## NaF(100) [Fm-3m]/SbI3(10-11) [R-3] junction
r2SCAN+rVV10 results
separation work: 0.128 J/m^2
minimum atom–atom distance between film and substrate: 3.09 Å
interface dipole (ID): -0.343 eV

## film of BaS(100) [Fm-3m] on CaCd2Sb2(10-11) [P-3m1]
r2SCAN+rVV10 with HSE06 band edges results
VBM of the film relative to the substrate: -2.43 eV
CBM of the film relative to the substrate: 0.0558 eV

## film of CaO(100) [Fm-3m] on Na2PtO2(001) [Immm]
r2SCAN+rVV10 with HSE06 band edges results
VBM of the film relative to the substrate: -1.00 eV
CBM of the film relative to the substrate: 1.12 eV

## film of BaF2(110) [Fm-3m] on Te(10-10) [P3121]
r2SCAN+rVV10 with HSE06 band edges results
VBM of the film relative to the substrate: -4.56 eV
CBM of the film relative to the substrate: 3.86 eV

## IrO2(110) [P42/mnm]/NiSb2(101) [Pnnm] junction
r2SCAN+rVV10 results
separation work: 1.78 J/m^2
minimum atom–atom distance between film and substrate: 1.95 Å
contact potential difference: 1.33 eV

## ZrSeS/HfSe2 van der Waals heterostructure
r2SCAN+rVV10 results
interlayer binding energy: 13.6 meV/Å²
d_int: 3.36 Å
interfacial dipole shift: 0.0242 eV

## Fm-3m LiF(100) on P-3m1 Pr2O3(0001)
r2SCAN+rVV10 results
separation work: 0.487 J/m^2
minimum atom–atom distance between film and substrate: 2.03 Å
interface dipole (ID): -0.385 eV

## HfGeO4(001) with a Ru(0001) overlayer
r2SCAN+rVV10 with HSE06 band edges results
ΦBn: 2.07 eV

## film of Ca3AsN(110) [Pnma] on ScPO4(100) [I41/amd]
r2SCAN+rVV10 with HSE06 band edges results
VBM of the film relative to the substrate: 5.52 eV
CBM of the film relative to the substrate: 0.439 eV

## Na(110) [Im-3m]/Lu2WO6(001) [P2/c] junction
r2SCAN+rVV10 results
remark: this method failed a lab check: work of separation
separation work: 1.05 J/m^2

## film of LiZnN(110) [F-43m] on BeS(110) [F-43m]
r2SCAN+rVV10 with HSE06 band edges results
VBM of the film relative to the substrate: 0.469 eV
CBM of the film relative to the substrate: -1.71 eV

## Ta8Ge in No. 139
r2SCAN meta-GGA results
magnetic moment: 0.00 μB per atom

## BaNb4O6(001) [P4/mmm]/Ni3P(110) [I-4] junction
r2SCAN+rVV10 results
separation work: 1.57 J/m^2
minimum atom–atom distance between film and substrate: 2.02 Å
contact potential difference: -1.58 eV

## Ac(111) [Fm-3m]/BAs(111)B [F-43m] junction
r2SCAN+rVV10 results
minimum atom–atom distance between film and substrate: 3.21 Å

## YPaC2 in No. 141
r2SCAN meta-GGA results
calculated bandgap: 0.00 eV

## film of CdS(10-10) [P63mc] on PrBr3(10-10) [P63/m]
r2SCAN+rVV10 with HSE06 band edges results
remark: 4f levels left out
VBM of the film relative to the substrate: 0.958 eV
CBM of the film relative to the substrate: -1.16 eV